Simulation summary

When a substitutional C impurity at the La site (CLa) in rhombohedral LaAlO3 is calculated with r²SCAN, the d_min(C–O), q = -3 is 1.63 angstrom and the off-centre displacement of the C atom at charge -3 is 1.28 angstrom.